Computed values

K₂CuBr₂Cl₂ in Fmmm, orthorhombic
functional: r2SCAN+U+rVV10
quadrupole coupling size (Cu): 33.1 MHz
highest NQR line (Cu): 16.6 MHz
field gradient Vzz (Br): 28.1 ×10²¹ V/m²
field gradient's asymmetry (Br): 0.18
quadrupole coupling size (Br): 210 MHz
highest NQR line (Br): 105 MHz

CsZn₂PuBr₈ in R-3, rhombohedral
functional: r2SCAN+U
quadrupole coupling size (Zn): 12.6 MHz
highest NQR line (Zn): 3.77 MHz

Ca₂PdAl₃ in P6₃/mmc, hexagonal
functional: DFT-r2SCAN
quadrupole coupling size (Pd): 11.7 MHz
highest NQR line (Pd): 3.51 MHz
field gradient Vzz (Al): -1.21 ×10²¹ V/m²
field gradient's asymmetry (Al): 0.45
quadrupole coupling size (Al): 4.29 MHz
highest NQR line (Al): 1.24 MHz

CaTiPt₂Al in I-4m2, tetragonal
functional: DFT-r2SCAN
quadrupole coupling size (Ti): 9.35 MHz
highest NQR line (Ti): 2.00 MHz
field gradient Vzz (Al): 0.95 ×10²¹ V/m²
field gradient's asymmetry (Al): 0.00
quadrupole coupling size (Al): 3.36 MHz
highest NQR line (Al): 1.01 MHz